Within r2SCAN+U, a (1 1 0) slab of niobium vanadium oxide (NbVO$_{4}$) (C2/m) (top layer O, then O and V) is found to have a direction-averaged surface stress (tensile positive) of 2.0 N/m. A random alloy of Ti5Ge1.5Ga1.5 (P63/mcm) was studied in DFT-r2SCAN, where its mixing enthalpy equals -10.0 meV atom⁻¹, its regular-solution interaction parameter equals -0.107 eV per shared site, its net spin magnetic moment per atom equals 0.09 μ_B/atom, its volumetric mass density equals 5.79 g/cc and its volume in excess of the Vegard's law prediction equals -0.1 %. Within DFT-HSE06, the H interstitial in tetragonal scheelite BiO$_{4}$V is found to have a (+/0) charge transition level above the VBM of 2.08 eV and a (+/0) charge transition level below the CBM of 1.20 eV. Within r2SCAN+rVV10 with HSE06 band edges, N replacing Se in Ga$_{2}$Se$_{2}$Te (I4$_{1}$md) (remark: further charges may be stable) is found to have a number of unpaired electrons in the 0 charge state of 1 and a number of unpaired electrons in the -1 charge state of 0.00. A (1 1 -1) slab of fergusonite HoNbO$_{4}$ (top layer O, then Ho, from the bulk band edges) was studied in DFT-r2SCAN (remark: 4f levels left out), where its ionization potential (IP) equals 5.96 eV. The (120) surface of PbAl2O4 (Ama2) (ending in half a plane of O over O and Al) was studied in DFT-r2SCAN, where its surface energy equals 1.45 J/m2. Within DFT-r2SCAN, a (0001) slab of La$_{10}$O$_{3}$Si$_{8}$ (P6/mmm) (top layer La$_{7}$O$_{3}$, then La$_{3}$Si$_{8}$ and, on the other side, top layer La$_{3}$Si$_{8}$, then La$_{7}$O$_{3}$) is found to have a surface energy γ̄ (mean of top and bottom surfaces) of 1.18 J/m2 and an average of the principal surface stresses (mean of both faces, tension positive) of 0.5 N/m. N on Se's site in Y3CuGeSe7 (P63) (site 6c at 0.09 0.57 0.75) was studied in DFT-HSE06, where its (0/−) charge transition level above the VBM equals 0.11 eV and its (0/−) charge transition level below the CBM equals 1.96 eV. rocksalt AsY (Fm-3m) was studied in DFT-r2SCAN, where its NN Y–As separation equals 2.91 Å. thallium tantalum chloride (Tl$_{2}$TaCl$_{6}$) (C2/m) was studied in r2SCAN+rVV10, where its formation energy equals -1.46 eV per atom. Within DFT-r2SCAN, a (0 1 0) slab of O$_{2}$Si (Cc) (top layer O, then Si, from the bulk band edges) is found to have an EA of 3.15 eV. In experiments on O2Si (amorphous), the electron affinity is 0.9 eV (298 K). Zn vacancy ($\mathrm{Va_{Zn}}$) diffusion in ordered ZnTe$_{0.125}$Se$_{0.875}$ (F-43m) (ion charge: 2, path: the easiest) was studied in HSE06 on a learned potential's paths, where its migration energy equals 1.20 eV. Within DFT-r2SCAN, a (0 1 0) slab of orthorhombic Ba$_{2}$Cu$_{3}$O$_{7}$Tm (top layer Ba$_{2}$TmO$_{3}$, then Cu$_{3}$O$_{4}$) is found to have a vacuum work function of 2.43 eV. An Al-on-Sn antisite in aluminum tin selenide (Al$_{4}$SnSe$_{7}$) (Pc) was studied in r2SCAN+rVV10 with HSE06 band edges, where its 300 K emission peak width (FWHM) for capture of a VBM hole by the -1 charge state equals 0.56 eV. Within r2SCAN+rVV10, a (10-11) slab of As$_{2}$Eu$_{3}$S$_{8}$ (R-3c) (top layer Eu, then S, from the bulk band edges) is found to have an EA of 3.72 eV. Within DFT-r2SCAN, the (101) surface of SrPdGa3 (Cmcm) (ending in Ga over SrPdGa) is found to have a surface energy of 1.03 J/m2.